* bare Cu(100) surface, ordered monolayer of the carboxylic acid C9H18O2 (R-COOH → RCOO* + ½ H2, R = octyl), coverage 5.26 molecules nm⁻², 2 per surface cell: optB88-vdW on rev-vdW-DF2 geometries (remark: not checked against measurements; noisy by about 0.05 eV) work function of the uncoated surface 4.84 eV
* bare Mo(110) surface, ordered monolayer of the alkyne C12H5F17 (R-C≡CH → RCC* + ½ H2, R = 1H,1H,2H,2H-perfluorodecyl), coverage 2.86 molecules nm⁻², 1 per surface cell: optB88-vdW on rev-vdW-DF2 geometries (remark: not checked against measurements; noisy by about 0.05 eV) work function of the uncoated surface 4.84 eV
* bare Ag(111) surface, ordered monolayer of the thiol C4H10S (R-SH → RS* + ½ H2, R = butyl), coverage 5.56 molecules nm⁻², 2 per surface cell: BEEF-vdW on rev-vdW-DF2 geometries (remark: not checked against measurements) work function of the uncoated surface 4.65 eV
* bare W(110) surface, ordered monolayer of the amine C10H6F17N (R-NH2 → RNH2*, R = 1H,1H,2H,2H-perfluorodecyl), coverage 2.83 molecules nm⁻², 1 per surface cell: optB88-vdW on rev-vdW-DF2 geometries (remark: not checked against measurements; noisy by about 0.05 eV) work function of the uncoated surface 5.08 eV
* bare Au(111), ordered monolayer of the thiol C2H6S (R-SH → RS* + ½ H2, R = ethyl), 3.92 molecules per nm², 2 per cell: BEEF-vdW on rev-vdW-DF2 geometries (remark: not checked against measurements; without the herringbone reconstruction) work function of the uncoated surface 5.39 eV
* bare Ta(110) surface, ordered monolayer of the carboxylic acid C13H26O2 (R-COOH → RCOO* + ½ H2, R = dodecyl), coverage 4.35 molecules nm⁻², 1 per surface cell: rev-vdW-DF2 (remark: not checked against measurements) work function of the uncoated surface 4.98 eV